| formula | space group | theory | magnetic moment [μB per atom] |
|---|---|---|---|
| FeRhCu2 | I-4m2 | r2SCAN | 0.99 |